DFT results

Crystal; Space group; Case; Functional; Remark; Average nearest-neighbour interatomic distance [Å]; Smallest first-neighbour distance of copper [Å]; Longest Cu bond length in the first coordination shell [Å]
hexagonal CuNi; P-6m2; under biaxial strain of -3% in the (0001) plane, other dimensions fixed; PBEsol; doubtful; 2.400; 2.400; 2.512